First-principles data

| crystal | space group | method | mean atomic volume [Å³/atom] |
|---|---|---|---|
| TiMo₂TaSe₈ | Pmm2 | r2SCAN+rVV10 | 21 |